DFT results

DD-PBE0 on HSE06 geometries run on 4H-silicon carbide, S replacing C, 4H polytype, charge +1, spin 1/2, on the hexagonal site of C, about Cs symmetry, nucleus: Si with 4 C at 1.88 to 1.89 Å, 2.71 Å from the atom with the most spin, mean of 2 alike (remark: rough, as it's sensitive to the k-mesh; the isotropic part lacks core polarization) finished: A_iso(²⁹Si) = -19.3 MHz, ²⁹Si anisotropic hyperfine parameter b (with A∥ = a + 2b) = -1.52 MHz